DFT results

Crystal  Symmetry  Case  Method  Refractive index n at 1550 nm with SOC (below the direct band gap)  SOC-included birefringence at 1550 nm (if the photon energy is less than the direct gap)
PtS2  P21/c  gap: HSE06, wavelength: 1550, thickness: 500  PBE with spin-orbit coupling, by independent particles and with the shift to HSE06's gap, at 1550 nm  3.12  0.895